According to ωB97M-V/C-PCM//B3LYP-D4, the aqueous cleavage of the Hf-N bond of Hf(OH)3-NHHf(OH)3 (a cluster model of the oxidised surface of a nitride of Hf) by H2O2 (keeping its O-O bond) (3 further explicit waters, etchant at 1 mol/L, a path on which the metal first binds the new group) (remark: this method missed its lab check; in ωB97M-V/SMD it lies below a neighboring minimum, so is no barrier from that side; includes the metal's uptake of water; the metal may hold too few waters; forms with a further bridge, which can be much lower, were left out) has a Gibbs free energy of the second transition state (H transfer) relative to the separated reactants at 25 °C of -202.9 kJ mol⁻¹ and a free energy of the third activated complex (H transfer) relative to the sum of the individual reactant free energies at 25 °C of -235.5 kJ mol⁻¹.

At the ωB97M-V/C-PCM//B3LYP-D4 level, cleavage of the Si–O bond of a Si(OH)₂-O unit in the ring cluster Si(OH)₂O(SiH₂O)₃ (modelling SiO₂) by HF in aqueous solution (extra explicit waters: 3, etchant: 1 M, mechanism: associative) (remark: this method missed its lab check; in ωB97M-V/SMD it lies below a neighboring minimum, so is no barrier from that side) shows a Gibbs free energy of the second transition state (H transfer) relative to the separated reactants at 25 °C of 37.1 kJ mol⁻¹.

At the PBE0-D3(BJ)/SMD//B3LYP-D4 level, the aqueous cleavage of the Ge-O bond of Ge(SiH3)3-OH (a cluster model of SiGe) by HF with H3O⁺ (3 further explicit waters, etchant at 1 mol/L, its parts already together, associative path) (remark: this method missed its lab check; in ωB97M-V/SMD it lies below a neighboring minimum, so is no barrier from that side) shows a Gibbs free energy of the second transition state (H transfer) relative to the separated reactants at 25 °C of 15.2 kJ mol⁻¹.

According to PBE0-D3(BJ)/SMD//B3LYP-D4, the aqueous cleavage of the Si-O bond of Si(OH)3-OAs(OH)2 (a cluster model of arsenic-doped oxide) by HF with HCl (3 more waters included explicitly, 1 mol dm⁻³ etchant with its components already associated, proceeds associatively) (remark: this method missed its lab check; in ωB97M-V/SMD it lies below a neighboring minimum, so is no barrier from that side) has a Gibbs free energy of the second transition state (H transfer) relative to the separated reactants at 25 °C of 31.7 kJ mol⁻¹ and a free energy of the third activated complex (H transfer) relative to the sum of the individual reactant free energies at 25 °C of 34.2 kJ mol⁻¹.